DFT results

MgPt$_{3}$In$_{2}$ (P$\bar{3}$m1) / HSE06 hybrid DFT / electronic DOS in a window of about ±0.2 eV centered on the Fermi energy: 0.296 states/eV per atom
Zr$_{4}$CdGa (I422), +2% strain applied along the [110] axis / HSE06 hybrid DFT / volume: 21.6 Å³ per atom